PBE+D3(BJ) predicts that S3Se3Sn2Ti (space group P3m1) (uniaxially strained by -2.4% along [1-100]) has a uniaxial stress σ (positive in tension) of -2.620 GPa.
rev-vdW-DF2 predicts that wurtzite ZnS (space group P63mc) (+1.5% uniaxial strain along [0001]) has a uniaxial stress σ (positive in tension) of 1.550 GPa.
rVV10 predicts that intermetallic AlCu (space group R-3m) (uniaxially strained by +1.2% along [0001]) (remark: doubtful) has a uniaxial stress σ (positive in tension) of 2.306 GPa.
DFT (PBEsol) gives intermetallic BaSrBi6 (space group P4/mmm) (uniaxially strained by -2% along [100]) a uniaxial stress σ (positive in tension) of -0.490 GPa.
r2SCAN meta-GGA predicts that Ba2PbSn3O9 (space group P4/mmm) (+3% uniaxial strain along [100], other dimensions held) has a uniaxial stress σ (positive in tension) of 7.553 GPa.
r2SCAN meta-GGA predicts that O3-type CoNaO2 (uniaxially strained by +2.4% along [1-100]) has a uniaxial stress σ (positive in tension) of 7.360 GPa.
DFT (PBE) gives Pb4SSe3 (space group P4/mmm) (uniaxially strained by -3% along [001]) a uniaxial stress σ (positive in tension) of -4.310 GPa.
DFT (PBE) predicts that Ge5N8Si (space group Pm) (uniaxially strained by +1.6% along [010]) has a uniaxial stress σ (positive in tension) of 5.729 GPa.
DFT (PBEsol) predicts that Sr2HfTiO6 (strontium hafnium titanium oxide) (space group Pmm2) (+2.25% strain along the [100] axis, no transverse cell relaxation) has a uniaxial stress σ (positive in tension) of 6.789 GPa.
DFT-LDA gives ScIn3O6 (scandium indium oxide) (space group R3) (+2% strain along the [11-20] axis, no transverse cell relaxation) a uniaxial stress σ (positive in tension) of 5.964 GPa.
DFT (PBEsol) gives YBa2Cu3O7 (space group Pmmm) (+3% uniaxial strain along [100], other dimensions held) a uniaxial stress σ (positive in tension) of 6.099 GPa.
PBE+D3(BJ) gives SiTeZr (space group P4/nmm) (uniaxially strained by -3% along [110]) a uniaxial stress σ (positive in tension) of -6.577 GPa.
DFT (PBE) gives intermetallic Ag3Cu9Sn4 (space group Pm) (+4.5% strain along the [001] axis, no transverse cell relaxation) a uniaxial stress σ (positive in tension) of 4.327 GPa.
rev-vdW-DF2 gives PdSSe (space group P21/c) (+2% strain along the [001] axis, no transverse cell relaxation) a uniaxial stress σ (positive in tension) of 2.766 GPa.
DFT (PBEsol) predicts that BaCuF4 (space group Cmc21) (+1% uniaxial strain along [100]) (remark: doubtful) has a uniaxial stress σ (positive in tension) of 0.481 GPa.
DFT-LDA gives intermetallic TaNiAl2 (space group I-4m2) (uniaxially strained by +1% along [110]) (remark: doubtful) a uniaxial stress σ (positive in tension) of 2.438 GPa.
PBE+D3(BJ) gives S5Se3Sn3Ti (space group P3m1) (uniaxially strained by +1.2% along [1-100]) a uniaxial stress σ (positive in tension) of 1.280 GPa.
DFT (PBEsol) gives YGa2 (space group P6/mmm) (-1.5% uniaxial strain along [0001]) (remark: doubtful: two programs disagree under PBEsol) a uniaxial stress σ (positive in tension) of -1.083 GPa.
DFT (PBEsol) gives intermetallic CoCu (space group P-6m2) (uniaxially strained by +0.8% along [11-20]) (remark: doubtful) a uniaxial stress σ (positive in tension) of 1.661 GPa.
DFT (PBEsol) predicts that Sc4InN5 (scandium indium nitride) (space group I4/mmm) (+3% strain along the [110] axis, no transverse cell relaxation) has a uniaxial stress σ (positive in tension) of 9.703 GPa.
DFT (PBEsol) predicts that O6Si2Ti (space group C222) (+2% strain along the [100] axis, no transverse cell relaxation) has a uniaxial stress σ (positive in tension) of 3.342 GPa.
DFT (PBE) gives double perovskite CrFeLa2O6 (space group R-3) (-3% strain along the [0001] axis, no transverse cell relaxation) (remark: not the ground state) a uniaxial stress σ (positive in tension) of -1.669 GPa.
DFT (PBE) gives Cu2In2SSe3 (space group C2) (uniaxially strained by -0.8% along [010]) (remark: doubtful) a uniaxial stress σ (positive in tension) of -0.280 GPa.
DFT (PBE) predicts that Cu4OS (space group P-43m) (+2% strain along the [111] axis, no transverse cell relaxation) (remark: doubtful) has a uniaxial stress σ (positive in tension) of 1.555 GPa.
DFT (PBE) predicts that intermetallic Pt3Cu (space group Pmmm) (uniaxially strained by +2.4% along [001]) (remark: doubtful) has a uniaxial stress σ (positive in tension) of 3.294 GPa.
DFT (PBEsol) predicts that Nd2Li3Ag (space group R-3m) (+3% uniaxial strain along [0001], other dimensions held) has a uniaxial stress σ (positive in tension) of 1.457 GPa.
DFT (PBEsol) gives La2MnCoSi2 (lanthanum manganese cobalt silicide) (space group P-4m2) (uniaxially strained by +1.2% along [110]) (remark: doubtful) a uniaxial stress σ (positive in tension) of 2.148 GPa.
DFT (PBE) gives intermetallic Ni3Cu2Al5 (space group P4/mmm) (uniaxially strained by -1.5% along [110]) a uniaxial stress σ (positive in tension) of -2.599 GPa.
DFT (PBE) predicts that CdPb3SeTe3 (space group Pmmm) (uniaxially strained by -3.6% along [010]) has a uniaxial stress σ (positive in tension) of -4.676 GPa.
DFT (PBEsol) predicts that Ca2Cd6GeSi (space group P4mm) (uniaxially strained by -0.8% along [001]) has a uniaxial stress σ (positive in tension) of -0.555 GPa.
DFT (PBE) predicts that LiCu2P2 (lithium copper phosphide) (space group I4/mmm) (uniaxially strained by +2.4% along [001]) (remark: doubtful) has a uniaxial stress σ (positive in tension) of 3.448 GPa.
DFT (PBE) predicts that Ba4NbS8Sb (space group C2/m) (uniaxially strained by +2.4% along [010]) has a uniaxial stress σ (positive in tension) of 1.650 GPa.